Simulation summary

Crystal & Symmetry & System & Theory & Result \\
\hline
SrTi$_8$S$_{16}$ & No. 164 & - & r²SCAN+rVV10 & ⟨V$_{Bader}$⟩(Sr) 20.6 Å^3; ⟨V$_{Bader}$⟩(Ti) 8.8 Å^3; ⟨V$_{Bader}$⟩(S) 26.5 Å^3 \\
InNbO4 & Pnc2 & - & r2SCAN & principal EFG component V$_{zz}$ at the In site -5.70 ×10²¹ V/m²; EFG asymmetry (In) 0.32; magnitude of the In quadrupole coupling constant 106 MHz; highest-frequency In NQR line 17.6 MHz; principal EFG component V$_{zz}$ at the Nb site -10.6 ×10²¹ V/m²; EFG asymmetry (Nb) 0.88 \\
ScZrIrZn & No. 216 & 193Ir Mössbauer resonance & r2SCAN & Ir Mössbauer isomer shift with respect to iridium metal 1.78 mm/s; iridium quadrupole splitting Δ 0.00 mm/s \\
Hf$_2$NiAu$_3$ & No. 99 & - & r2SCAN & mean imaginary dielectric constant ε₂ due to interband transitions at wavelengths of 800 to 2500 nm 14 \\
B20 FeGe & P213 & - & r2SCAN & real part ε$_1$ of the complex permittivity for 633 nm light 11; absorptive part ε$_2$ of the complex permittivity for 633 nm light 22 \\
La4NiPt2 & C2/m & - & r2SCAN & K$_0$ 49 GPa \\
Ca$_2$Ru$_3$Ir$_2$B$_4$ & No. 69 & - & r2SCAN & colour parameter L* 69; a* 7; colour coordinate b* 3; C* value in CIELAB color space 8 \\
Nb$_2$FeB$_2$ & No. 65 & - & r2SCAN & Drude plasma frequency 3.28 eV; root-mean-square Fermi velocity 3.80 ×10⁵ m/s; bulk resistivity × electron mean free path 20.4 ×10⁻¹⁶ Ω m²; smallest intraband plasma frequency 2.94 eV; largest principal plasma frequency 3.49 eV; figure of merit ρλ along the optimal transport axis 17.2 ×10⁻¹⁶ Ω m² \\
Ba2ScAlSe5 & Cmc21 & - & r2SCAN & r2SCAN gap without SOC 1.88 eV \\
LiNiU$_2$S$_5$ & No. 36 & - & r2SCAN & principal EFG component V$_{zz}$ at the Li site -0.04 ×10²¹ V/m²; principal EFG component V$_{zz}$ at the Ni site 5.46 ×10²¹ V/m²; EFG asymmetry (Ni) 0.56; magnitude of the Ni quadrupole coupling constant 21.4 MHz; highest-frequency Ni NQR line 11.2 MHz \\
Sc$_3$SiN$_2$ & No. 194 & - & r2SCAN & DOS at E$_F$ 0.18 per eV per atom \\
Sr$_2$PtO$_4$ & No. 64 & - & r2SCAN & formation enthalpy -2.1 eV/atom \\